Na₅Li₃ (Im3̄m, #229), Hf_Na center (next to 8 Na), 1/20 substitution; r2SCAN meta-GGA; density of states within about 0.4 eV of the Fermi level: 0.546 states/eV per atom
HfZr₃STe₇ (P3m1, #156), Ti_Hf center, 1/4 substitution; HISS; density of states within about 0.4 eV of the Fermi level: 0.110 states/eV per atom
Ta5Al3 (Fmmm); GGA-PBEsol; density of states within about 0.4 eV of the Fermi level: 0.516 states/eV per atom
CaLa2Cu3 (P4/mmm); GGA-PBEsol; energy of formation: -0.07 eV/atom
CoNiPt₂ (P4/mmm, #123); GGA-PBEsol; lattice constant a: 2.677 Å; lattice constant c: 3.599 Å; density: 16.34 g/cm³; mean distance to the nearest neighbour: 2.612 Å; mean distance from Co to its 12 nearest neighbours: 2.634 Å; mean distance from Ni to its 12 nearest neighbours: 2.634 Å
Hf₃Zr₂C₄N (R3̄m, #166), V_C× center (next to 6 Hf), 30-atom host supercell; rev-vdW-DF2; density of states within about 0.4 eV of the Fermi level: 0.209 states/eV per atom
Ge3Se2Te (P3m1); HSE06 hybrid DFT; calculated widest gap near the Fermi level: 0.683 eV; calculated gap between filled and empty levels: 0.683 eV
Sc₅Ge₃ (P6₃/mcm, #193), Mo_Sc center (8-fold site), 1/20 substitution; SOGGA11; density of states within about 0.4 eV of the Fermi level: 0.676 states/eV per atom
Hg3Te2Se (Pm); DFT-LDA (remark: doubtful: it includes the strain energy of another functional's geometry); energy of mixing from HgSe and HgTe in the R3m structure: 8.495 meV/atom
Hf5MoRu4 (P4/mmm); r2SCAN meta-GGA; volume: 17.1 Å³/atom
Ga₃AlN₄ (R3m, #160), C_N center (site 4 of 4), 1/16 substitution; vdW-DF-cx (remark: doubtful: the moment doesn't fit the electron count, so bands are partly filled on this k-mesh); net spin moment of the cell: 0.650 μB; largest spin moment on one atom: 0.182 μB
BeH2 (I-42d), (110) surface, 13.9 Å film; HSE06 hybrid DFT; electron affinity: 3.14 eV
Pb₂CdSnSe₄ (R3m, #160); GGA-PBEsol; bulk modulus: 58 GPa
Y4As3Te (P63/mmc), I substituting for Te, 1 in 6; r2SCAN meta-GGA; substitution energy: 1.05 eV
PdAgF₄ (C2/m, #12); GGA-PBEsol; lattice constant a: 7.138 Å; lattice constant b: 7.102 Å; lattice constant c: 3.420 Å; density: 5.562 g/cm³; mean distance to the nearest neighbour: 2.050 Å; β of the conventional cell: 91.37 °
HfZr₃W₄Ag₄ (I4mm, #107); GGA-PBEsol; bulk modulus: 170 GPa
PbCd₃S₄ (010) surface (Cm, #8), thickness t = 10.5 Å; GGA-PBEsol; electron affinity: 3.81 eV
TiCoGeSi (Pmn21), (100) surface, 3.8 Å film; r2SCAN meta-GGA; surface energy: 1.49 J/m2
SrSc₂In₃ (P4/mmm, #123), Sc_In× center (13-fold site), 24-atom host supercell; r2SCAN meta-GGA; density of states within about 0.4 eV of the Fermi level: 0.823 states/eV per atom
CsAgBiCl₆ (C2, #5); r2SCAN meta-GGA; lattice constant a: 7.209 Å; lattice constant b: 11.80 Å; lattice constant c: 7.676 Å; density: 3.375 g/cm³; mean distance to the nearest neighbour: 2.634 Å; β of the conventional cell: 93.58 °
BaCaAg₂Zn₂ (112̄0) surface (P3̄m1, #164), thickness t = 9.3 Å; r2SCAN+SOC; surface energy: 0.71 J/m2
CdZn₃S₂Te₂ (Cm, #8), Cu_Zn center (site 6 of 6), 1/12 substitution; HSE06 hybrid DFT (remark: doubtful: it includes the strain energy of another functional's geometry); substitution energy: 1.31 eV
LaMn2GeSi (I4mm); SevenNet-0 (machine-learned potential); bulk modulus: 95 GPa
Sr2AlNbO6 (Fm-3m), Na substituting for Nb, 1 in 4; PET-OMat-S (machine-learned potential); substitution energy: 11.55 eV
Cd3Se2Te (Cc), (010) surface, 3.8 Å film; vdW-DF-cx; ionization energy: 5.59 eV
Ga₄AlSb₅ (100) surface (I4̄, #82), thickness t = 4.8 Å; r2SCAN meta-GGA (remark: doubtful: it includes the strain energy of another functional's geometry); surface energy: 0.86 J/m2
Ir7SbSi10 (Cm), close pair; HSE06 hybrid DFT (remark: doubtful: the cells may differ in a second way, such as a distortion that only some of them made, so their differences needn't come from the stated change); density of states within about 0.4 eV of the Fermi level: 0.127 states/eV per atom
In3Ga4As7 (R3), neutral As-on-In antisite, 28-atom cell, from the pure elements; DFT-LDA (remark: doubtful: it includes the strain energy of another functional's geometry); defect formation energy: 1.73 eV
Fe6IrPtAl8 (I4/mmm); BEEF-vdW (remark: doubtful: it includes the strain energy of another functional's geometry); energy of mixing from Fe3PtAl4 and Fe3IrAl4 in the P4/mmm structure: -1.914 meV/atom
RbK₂I₃ (P3̄m1, #164), V_I× center (next to 3 K and 3 Rb), relative to the pure elements, supercell of 24 atoms; r2SCAN meta-GGA; defect formation energy: 4.04 eV
Zn₃Al (P4/mmm, #123); r2SCAN meta-GGA; lattice constant a: 2.757 Å; lattice constant c: 7.806 Å; density: 6.245 g/cm³; mean distance to the nearest neighbour: 2.734 Å; shortest distance between two atoms: 2.727 Å
MgZn₄Se₄Te (Imm2, #44); r2SCAN+D4; hole mass (harmonic mean over directions): 0.362 m_e